DFT results

| crystal | system | theory | remark | log10 of the uptake rate on Mo(110) over that on SiOCH (250 °C) | log10 of the uptake rate on Mo(110) over that on SiOCH (400 °C) | log10 of the uptake rate on Mo(110) over that on SiOCH (550 °C) |
|---|---|---|---|---|---|---|
| bare Mo(110) vs. methylated a-SiO<sub>2</sub> as a SiOCH model (2.8 nm⁻² Si-CH<sub>3</sub>, 1.4 nm⁻² OH) | initial uptake of MoCl5 after the inhibitor bis(dimethylamino)dimethylsilane (100 Pa; a full layer wherever it stays), under 10 Pa of precursor | transition-state theory on optB88-vdW//r2SCAN+rVV10 (no better than guessing on published processes) | r2SCAN+rVV10 missed its lab check on sticking probabilities; first steps on ideal surfaces, not a film's selectivity; one patch of a glass that a learned potential made; the slab may have a lower form; this approach missed its lab check on selectivity; uptake on Mo(110) is rough | 17.7 | 14.9 | 13.0 |